First-principles data

Crystal & Case & Theory & Shortest V–C distance [Å] \\
\hline
gaseous V(vinyl)4⁺ & triplet, rearranged, cation of: tetravinylvanadium & ωB97X-D3(BJ) & 1.952 \\